First-principles data

Crystal; Symmetry; Method; Result
Rb2CrI2Cl2; #64; r2SCAN+U+rVV10; "valence band effective density of states Nv at 300 K 1.9e+20 per cm³; splitting between the top valence band and the next same-spin band 0.00 eV; depth of the opposite-spin valence-band top below the VBM 1.27 eV"
Tl2BiAuCl6; #1; r2SCAN+rVV10; "electron DOS effective mass 0.76 m_e; effective DOS Nc (T = 300 K) 1.7e+19 per cm³; energy of the next conduction band above the lowest one 1.04 eV; effective mass of holes 1.0 m_e; mh* (DOS) 1.8 m_e; valence band effective density of states Nv at 300 K 6e+19 per cm³"
ZrTi5Mn4; #123; DFT-r2SCAN; "average QTAIM atomic volume of Zr 22.4 Å3; average QTAIM atomic volume of Ti 11.4 Å3; average QTAIM atomic volume of Mn 17.5 Å3"
Ra2MnPaO6; #139; r2SCAN+U; calculated VBM–CBM gap 1.6 eV
Ba5ZnIn4; #123; DFT-r2SCAN; "distance between the nearest barium and zinc atoms 3.59 angstrom; distance between the nearest barium and indium atoms 3.68 angstrom"
Sb8Se3S9; #2; r2SCAN+rVV10; energy separation ΔE to the next valence band 0.00 eV
YMg2Au3; P-3m1; DFT-r2SCAN; "n(Y 4d) per atom summed over filled states 2.4; yttrium 4d band centre (filled states only, Fermi level at zero) -2.66 eV; n(Au 5d) per atom summed over filled states 9.7; gold 5d band centre (filled states only, Fermi level at zero) -4.99 eV"
ZnPtAsO6; P-31c; DFT-r2SCAN; "n(Zn 3d) per atom summed over filled states 9.9; zinc 3d band centre (filled states only, Fermi level at zero) -4.70 eV; n(Pt 5d) per atom summed over filled states 7.4; platinum 5d band centre (filled states only, Fermi level at zero) -4.27 eV; n(As 4s) per atom summed over filled states 0.7; arsenic 4s band centre (filled states only, Fermi level at zero) -9.75 eV"